r2SCAN+rVV10 run on K2ZrH6 [P-62m] finished: EFG asymmetry parameter η at K = 0.00, ³⁹K quadrupolar coupling constant = 4.09 MHz